First-principles data

With r²SCAN, we obtain for Cu$_2$Hf$_3$Zn$_4$ in C2/m, no. 12 a bare Drude plasma energy of 4.56 eV, a minimum Drude plasma frequency over polarization directions of 3.85 eV, a lowest plasmon energy of 15.84 eV, a −ε$_1$/ε$_2$ at 633 nm of 0.30, an α$_s$ (opaque sample) of 43 % and a VLT (10 nm film) of 33 %.
Calculations on Cl$_6$InLiTl$_2$ in Fm$\bar{3}$m, no. 225 with r2SCAN+rVV10 yield a heat of formation of -1.52 eV per atom.
With r²SCAN, we obtain for Ga$_9$Rh$_2$Sr in P6/mmm, no. 191 an average Bader volume of Sr of 20.7 Å^3, an average Bader volume of Rh of 18.7 Å^3 and an average Bader volume of Ga of 18.2 Å^3.
With r²SCAN, we obtain for AgHfS$_5$Sr$_2$ in Cmc2$_1$, no. 36 (remark: metallic, and in good metals electrons carry most of the heat) a Pugh ratio (K/G) of 2.13, a longitudinal wave speed c$_L$ of 4.09 km s⁻¹, a S-wave velocity V$_S$ of 2.20 km s⁻¹, a Debye velocity of 2.45 km s⁻¹, a Debye temperature of 256 K and an amorphous limit of the lattice thermal conductivity of 0.58 W/(m K).